DFT (PBEsol) predicts that Zr$_{2}$InC MAX phase has a density of states within about 0.2 eV of the Fermi energy of 0.283 states/eV per atom.
DFT-LDA gives TiMoS$_{2}$Te$_{2}$ [#187] ((0001) in-plane biaxial strain of +1.5%) a density of states within about 0.2 eV of the Fermi energy of 0.629 states/eV per atom, a largest atomic spin magnetic moment of 0.000 μ_B and a spin polarization ratio near the Fermi energy of 18.68 %.